DFT results

Compound & System & Functional & Remark & Result \\
\hline
layer of atomic N on the Al-terminated θ-CuAl2(001) surface & θ_N = 9.6 atoms/nm² & rev-vdW-DF2 & this method missed its lab check on pure metals; the layer reconstructs the surface, and other reconstructions may be lower; metastable, as a structure with another adatom moved lies lower & mean adsorption energy per N atom (N taken from gaseous NH3 minus 3/2 H2, negative if exothermic) -0.66 eV \\
Ir(PF3) on Ir(111) & - & rev-vdW-DF2 & - & net Bader charge on the adsorbate -0.02 e; work function change on adsorption (one adsorbate per 1.03 nm²) -0.10 eV; highest harmonic wavenumber of the adsorbate 838 cm-1 \\
gas-phase DEA reaction HfCl(OH)2 + e⁻ → Hf(OH)2⁻ + Cl & - & PBE0-D3(BJ)//ωB97X-D3(BJ) & not checked against measurements & thermochemical threshold energy at 0 K 5.00 eV \\
(10-10) surface of AlN with one NH2 group bonded to each outermost aluminum and one hydrogen atom to each outermost nitrogen & band of the wag of NH2 bonded to Al and Mo (mixed with the twist of NH2 bonded to Al and Mo; one mode per cell) at the reacting site after the step N-H* + MoO2Cl2 → N-MoO2Cl* + HCl, computational cell 0.9 nm² in area & rev-vdW-DF2 & the product may have lower forms & harmonic wavenumber 926 cm-1 \\
gas-phase dissociative electron attachment e⁻ + Co(allyl)(CO) → Co(CO)⁻ + allyl & - & CCSD(T)//ωB97X-D3(BJ) & not checked against measurements & thermochemical threshold energy at 0 K 1.89 eV \\
gaseous CrI2 & name: chromium diiodide & ωB97M-V//ωB97X-D3(BJ) & not checked against measurements; spin-contaminated & vertical ionization energy 9.11 eV \\
elementary step Al(C2H5)3* + TiBr4* → Al(C2H5)3Br* + TiBr3* on Al-terminated Al3Ti(110) & - & harmonic transition-state theory on RPBE//rev-vdW-DF2 & the program warned about an electronic state; the saddle is only one stage's, and another may be higher; DFT didn't follow the whole path; a reactant or product has no intact minimum & log10 of the backward rate constant in s⁻¹ (300 °C, per site at unit coverages) 8.7 \\
bare W(110) & reaction [C2H5O]* + Hf(MeCp)2Me(OMe) → Me* + [C2H5O]Hf(MeCp)2(OMe) (Hf(MeCp)2Me(OMe) = methoxo(methyl)bis(methylcyclopentadienyl)hafnium) at a full inhibitor layer of ethanol (bound by EtOH → C2H5O* + ½ H2; 6.7 per nm²), less one molecule per cell,, 1.48 nm² cell & rev-vdW-DF2//r²SCAN+rVV10 & not checked against measurements; a higher saddle may lie on the way; an inhibitor lifts off the surface, over an unknown barrier; includes a rearrangement of the surface; the reference layer relaxed to a lower form; the top may be a constrained point on the way into the layer & transition-state energy (relative to the separated reactants) 2.17 eV \\
hydroxylated monoclinic HfO2(-111) surface (2.3 terminal OH/nm², 2.3 bridging OH/nm²) & surface Hf atom (bonded to 6 O, and to Br of the adsorbate; 1.9 Å below the adsorbate-free surface's top heavy atom) beside the adsorbed product of the step O-HfBr3* + H2O → O-HfBr2(OH)* + HBr (earlier: HfBr4 binds at O-H and loses Br as HBr), 0.76 nm⁻² coverage & PBEsol ΔSCF on r²SCAN+rVV10 geometries & its lab check passed, but had no case like this; the product may have lower forms; less sure for a transition metal in a compound & core-level Hf 4f7/2 binding-energy shift (relative to the substrate's own line) 0.13 eV \\
clean (111) surface of copper & Si atom (bonded to H and 3 N) of intact adsorbed SiH(NMe2)3, 1.14 nm⁻² coverage & RPBE ΔSCF on r²SCAN+rVV10 geometries & not checked against measurements & core-level Si 2p3/2 binding-energy shift (relative to Si bonded to H and 3 N in gaseous SiH(NMe2)3, after adding the adsorbate-free surface's work function) -0.31 eV \\
amorphous In-Ga-Zn oxide (In:Ga:Zn = 5:1:6) & Ga atom (bonded to 5 O; 3.75 Å from the defect) at an O vacancy (charge +2; the missing O was bonded to 3 In and 1 Zn; nearest metals In at 2.4 Å, In at 2.5 Å, Zn at 2.7 Å, In at 2.9 Å and Zn at 3.1 Å) & r2SCAN meta-GGA & not checked against measurements; a learned potential made the glass; without the cell's charged background, about 0.2 eV higher per unit of positive charge; with the core hole its sign may differ & initial-state Ga 1s binding-energy shift (relative to its element's mean in the defect-free film) 0.18 eV; initial-state Ga 1s binding-energy shift (relative to the same atom without the defect) 0.13 eV \\
amorphous indium gallium zinc oxide with an atomic ratio of In:Ga:Zn = 1:3:6 & O atom (bonded to 1 Ga and 2 Zn; 3.40 Å from the defect) at interstitial H (charge -1; as H on metal; nearest metals Zn at 1.7 Å, Zn at 1.7 Å, Zn at 2.9 Å, Ga at 3.0 Å and Zn at 3.3 Å) & LAK on r²SCAN geometries & such values missed their lab check; a learned potential made the glass; usually not the lowest form at this charge; includes a lasting rearrangement of the glass; the sign means little, as η is near 1 & quadrupole coupling C_Q of ¹⁷O -3.93 MHz \\
the reaction CH3NC(CH3)NCH2* → CH3NC(CH3)NCH* + H* on Ru(10-15) & - & harmonic transition-state theory on r²SCAN+rVV10//rev-vdW-DF2 & the same calculation in rev-vdW-DF2 missed its lab check on barriers & log10 of the forward rate constant in s⁻¹ (200 °C) 6.6; log10 of the forward rate constant in s⁻¹ (300 °C) 7.6; log10 of the forward rate constant in s⁻¹ (400 °C) 8.4; log10 of the backward rate constant in s⁻¹ (300 °C, per site at unit coverages) 6.1; log10 of the reaction probability per collision from the gas (300 °C) 0.0 \\
vacant S site near the interface between a monolayer of MoS2 and its h-BN overlayer & 1.5 Å into the monolayer MoS2 from interface 1, total charge +1, reaction: H in the S vacancy → the vacancy + H on a nearby anion & HISS + transition-state theory with a kT/h prefactor & one path at one site in one model; may include a change elsewhere in the stack; not checked against measurements & log10 of the zero-point-corrected forward rate per second (at 125 °C) -9.8; log10 of the zero-point-corrected forward rate per second (at 400 °C) -0.3; log10 of the zero-point-corrected reverse rate per second (at 125 °C) -2.9; log10 of the zero-point-corrected reverse rate per second (at 400 °C) 3.8 \\
isolated neutral Pt–Pb diatomic system & collision: head-on, energy: CM frame, electronic state: lowest found & scalar-relativistic LDA & not checked against measurements & distance of closest approach (at 300 eV) 1.053 Å; distance of closest approach (at 1000 eV) 0.800 Å; distance of closest approach (at 3000 eV) 0.601 Å \\
amorphous In-Ga-Zn oxide (In:Ga:Zn = 4:1:1) & Ga atom (bonded to 4 O and 1 H; to 4 O without the defect; 1.74 Å from the defect) at interstitial H (charge -1; as H on metal; nearest metals Zn at 1.7 Å, Ga at 1.7 Å, Zn at 2.3 Å, Zn at 2.7 Å and Ga at 3.1 Å) & HSE06 on r²SCAN geometries & such values missed their lab check; a learned potential made the glass; usually not the lowest form at this charge; the sign means little, as η is near 1 & quadrupole coupling C_Q of ⁷¹Ga -7.6 MHz \\